First-principles data

According to GGA-PBEsol, a neutral Bi vacancy in Ga2SbBi (space group P-4m2) (32-atom cell) (remark: doubtful) has a total magnetization of the cell of 0.006 μB and a maximum local spin moment of 0.000 μB.
According to PBEsol+D3, CdZn2SeTe2 (space group I-4m2) has a formation energy of -0.30 eV atom⁻¹.
According to HSE, neutral Ru on the In site in Nb₂Ru₃In (space group P4/mmm) (supercell of 24 atoms) has a N(E) within ~0.4 eV of EF of 0.584 states/eV per atom.
According to DFT-LDA, In₂AlGa₃P₄As₂ (space group C2) has a calculated Eg of 0.64 eV.
At the GGA-PBEsol level, Ba₂SrMg (space group P4/mmm) shows a N(E) within ~0.2 eV of EF of 1.259 states/eV per atom, a mean magnitude of the group velocity on the Fermi surface of 2.427 10⁵ m/s, a Hill-averaged shear modulus GH of 8.15 GPa, an E_VRH of 20.19 GPa, an elastic stiffness c11 of 23.33 GPa and an elastic stiffness c12 of 5.96 GPa.
According to r²SCAN, a CaTiIr₂Ge(1 0 0) slab (space group I4̄m2) (6.0 Å thick) has an average nearest-neighbor distance of 2.565 Å, a vertical distance between the film's topmost and bottommost nuclei of 4.097 Å and a smallest interatomic separation of 2.404 Å.
According to r²SCAN, Te-site Se (site 2 of 2) in Sn₂AsTe (space group P3̄m1) (substitution level 1/9) has a N(E) within ~0.4 eV of EF of 0.428 states/eV per atom.
At the GGA-PBEsol level, Cs₂NaMnH₆ (space group P3̄m1) shows a Hill-averaged shear modulus GH of 7.32 GPa, an E_VRH of 18.16 GPa, an elastic stiffness c11 of 25.34 GPa, an elastic stiffness c12 of 9.26 GPa, an elastic stiffness c13 of -1.24 GPa and an elastic stiffness c33 of 40.94 GPa.
At the r²SCAN level, O-site Se (next to 2 Mg and 2 V) in MgV₂O₄ (space group Imma) (substitution level 1/16) shows a N(E) within ~0.4 eV of EF of 0.236 states/eV per atom, a spin polarization ratio near the Fermi energy of 99.99 %, a total magnetization of the cell of 16 μB and a maximum local spin moment of 1.795 μB.
According to PET-OMAD-S (machine-learned potential), a Pt₂Cu(0 0 1) slab (space group Pnma) (8.1 Å thick) has an E_surf of 1.89 J/m².
According to GGA-PBEsol, Eu substituting for La in Ba2LaNbO6 (space group C2/m) (1 in 4) has a total magnetization of the cell of 6 μB and a maximum local spin moment of 5.937 μB.
According to DFT-LDA, a (101̄0) surface slab of Zr₃Ir₂PdAl₃ (roughly 12 angstroms thick, using the ordered phase's crystallographic axes, outermost zirconium atoms replaced by hafnium) has a N(E) within ~0.2 eV of EF of 0.652 states/eV per atom.
According to HSE, a Tl₂HgBr₄(0 0 1) slab (space group C2/m) (7.4 Å thick) has a calculated minimum vertical band gap of 3.488 eV.
At the r²SCAN level, O-site S (next to 1 Ca, 1 Te and 1 Zr) in CaZr₂TeO₈ (space group Cmmm) (substitution level 1/16) shows a lattice constant a of 6.812 Å, a lattice parameter b of 6.921 Å, a cell length c of 6.710 Å, a mean dopant-site bond length (CN = 3) of 2.525 Å and a ΔV_atom/V_atom of 2.648 %.
According to HSE, Co-site Ir in Ca₂CoCuN₂ (space group Pmmm) (substitution level 1/4) has a substitution energy E_sub of 0.67 eV.
At the r²SCAN level, a MgAu₂Ga(101̄0) slab (space group P6₃/mmc) (7.6 Å thick) shows a work function of 4.40 eV.
At the r²SCAN level, a GaAl₄P₄As(0 1 0) slab (space group Cm) (7.8 Å thick) shows an EA of 4.20 eV.
According to HSE06+D3, β-PbO (space group Pbcm) has an effective mass of electrons of 0.39 m_e.
According to rev-vdW-DF2, a neutral missing Cd atom in Ca₂CdSbBi (space group Cmc2₁) (30-atom supercell, referenced to the pure elements) has a formation enthalpy of 1.14 eV.
At the r²SCAN level, neutral Rh on the Mg site in MgLaRh₄ (space group F4̄3m) (24-atom supercell, referenced to the pure elements) shows a formation enthalpy of 2.08 eV.
At the HISS level, BaAg2GeS4 (space group I222) shows a calculated Eg of 2.17 eV. In the lab, BaAg2GeS4 (tetragonal, I-42m) shows a band gap of 2.12 eV.
According to r²SCAN, a MgPdF₆(101̄0) slab (space group R3̄) (5.8 Å thick) has an E_surf of 1.10 J/m².
At the vdW-DF-cx level, a BaLa₃(1 1 0) slab (space group P4/mmm) (10.5 Å thick) shows a N(E) within ~0.2 eV of EF of 1.725 states/eV per atom.
At the r²SCAN level, the (010) surface of Ag2GeSiS4 (space group Pmn21) (12.8 Å film) shows an E_surf of 0.24 J/m².
At the r²SCAN level, Nb₂MoSi₂ (space group P4/mbm) shows a N(E) within ~0.4 eV of EF of 0.580 states/eV per atom.
At the GGA-PBEsol level, the (001) surface of RbTlAu2I4 (space group I222) (13.0 Å film) shows an EA of 3.46 eV.
According to DFT-LDA, CaH₂PbO₂Br₂ (space group Cm) has a directional harmonic mean hole mass ⟨1/mh*⟩⁻¹ of 1.682 m_e.
According to HSEsol, Cd₄ZnSSe₄ (space group Imm2) has a calculated Eg of 1.52 eV.
According to PET-OMAD-S (machine-learned potential), neutral C at an interstitial site in MgPt₂Ga (space group P6₃/mmc) (32-atom supercell, referenced to the pure elements) has a formation enthalpy of 2.85 eV.
At the HSE level, a Sr₃Ga₄(0 1 0) slab (space group Immm) (9.4 Å thick) shows a N(E) within ~0.2 eV of EF of 0.569 states/eV per atom.
At the r²SCAN level, a NbRhCoGa(1 1 0) slab (space group F4̄3m) (6.4 Å thick) (remark: doubtful: it includes the strain energy of another functional's geometry) shows an E_surf of 2.18 J/m².
At the HSEsol level, a neutral La vacancy in La2RuN3 (space group Immm) (30-atom cell) shows a N(E) within ~0.4 eV of EF of 0.397 states/eV per atom.